Calculated properties

[r²SCAN ΔSCF] α-Al2O3 (space group R-3c), Mo on Al's site, charge +3, atom: Mo with 6 O at 1.83 to 1.99 Å, part of the defect (remark: such values missed their lab check, which had only other elements): Mo 3d BE shift due to initial-state effects, relative to the Mo_i defect at q = 0 = 11.01 eV